First-principles data

According to DFT-LDA, Mo2SSeTe2 (C2/m) has a theoretical smallest direct gap of 1.112 eV.

At the HSE level, the (110) surface of La2OSe2 (Cmc21) (4.0 Å film) shows a theoretical smallest direct gap of 2.649 eV.

According to HSE, a (110)-oriented surface of half-Heusler TiRhSb (4.3-Å-thick slab) has a theoretical smallest direct gap of 1.063 eV.

According to HISS, a (11-20)-oriented surface of Al4NP3 (No. 160) (9.2-Å-thick slab) has a theoretical smallest direct gap of 2.456 eV.

According to HSE, the (100) surface of PbSnSe2 (P4/nmm) (4.4 Å film) has a theoretical smallest direct gap of 1.996 eV.

According to HSE, a (010)-oriented surface of Mg2CdZnS4 (No. 8) (4.0-Å-thick slab) has a theoretical smallest direct gap of 4.187 eV.

According to r²SCAN, CdZn4Se4Te (No. 160) has a theoretical smallest direct gap of 0.240 eV.

At the HISS level, TlInF3 (No. 12) shows a theoretical smallest direct gap of 4.180 eV and a hole mass (harmonic mean over directions) of 1.695 m_e.

At the r2SCAN+rVV10 level, an ultrathin sheet of Sr2SnI6 (No. 12) (1L) shows a theoretical smallest direct gap of 3.023 eV.

According to HSEsol, a (100)-oriented surface of Cd2Hg2ZnS5 (No. 119) (8.1-Å-thick slab) has a theoretical smallest direct gap of 2.069 eV.

According to GGA-PBEsol, a (100)-oriented surface of WTiO4 (No. 18) (9.3-Å-thick slab) (remark: doubtful: the gap is so narrow that the bands may be crossed or inverted) has a theoretical smallest direct gap of 0.137 eV.

At the GGA-PBEsol level, Cd3SeTe2 (No. 9) shows a theoretical smallest direct gap of 0.523 eV.